{"formula": "HfO2", "sg": "No. 29", "case": "substitutional C on the O site complexed with substitutional F on the O site (CO–FO), charge 0, spin 1/2, on the O site with 3 Hf at a mean 2.10 Å and the O site with 4 Hf at a mean 2.18 Å, about C1 symmetry, nucleus: Hf with 6 O at 2.07 to 2.30 Å and 1 C at 2.23 Å, 2.23 Å from the atom with the most spin", "xc": "DD-PBE0 on HSE06 geometries", "remark": "this charge is never the stable one; the electron may be partly the host's own; the isotropic part lacks core polarization", "A_iso(¹⁷⁷Hf) [MHz]": 87.5, "¹⁷⁷Hf dipolar HFC A_dip (A∥ = A_iso + 2A_dip) [MHz]": 13.1}